Simulation summary

Compound & Case & Method & Remark & Transition level above valence band of amorphous Hf0.5Zr0.5O2 (+2/+1) [eV] \\
\hline
V_O near the a-Hf$_{0.5}$Zr$_{0.5}$O$_{2}$/a-SiO$_{2}$ interface & 0.3 Å deep in a-Hf$_{0.5}$Zr$_{0.5}$O$_{2}$, measured from interface 1 & HISS & one site in one model; a metastable level in HSE06; a lower structure may be missing; the same calculation in HSE06 missed its lab check & 4.61 \\